First-principles data

* NiSi$_{3}$Y$_{3}$ (C2/m): r²SCAN ΔH$_{f}$ -0.90 eV per atom
* Al$_{8}$Pd$_{7}$ (Pm$\bar{3}$m): r²SCAN ΔH$_{f}$ -0.83 eV per atom
* Cd$_{6}$Cu$_{3}$Ga$_{4}$LiS$_{14}$ (C2): r²SCAN ΔH$_{f}$ -0.77 eV per atom
* Al$_{3}$SbTe$_{3}$ (R3m): r2SCAN+rVV10 ΔH$_{f}$ -0.41 eV per atom
* As$_{4}$In$_{4}$MgTe (C2/m): r2SCAN+rVV10 ΔH$_{f}$ -0.38 eV per atom
* Gd7Cu16HfO32 (P1): r2SCAN+U ΔH$_{f}$ -1.91 eV per atom
* Ba$_{3}$O$_{9}$RaSr (I4mm): r²SCAN ΔH$_{f}$ -2.16 eV per atom
* V18PtSi18As17 (P4mm): r²SCAN ΔH$_{f}$ -0.44 eV per atom